La2Pd4PtGe3 in P-4m2 by DFT-r2SCAN → C_abs/V of a small sphere in water (400–700 nm) 23 μm²/μm³, C_abs/V of a small sphere in water (700–1350 nm) 6.6 μm²/μm³
orthorhombic Y-Th-Pd compound YThPd2 in No. 38 by DFT-r2SCAN → C_abs/V of a small sphere in water (400–700 nm) 19 μm²/μm³, C_abs/V of a small sphere in water (700–1350 nm) 7.3 μm²/μm³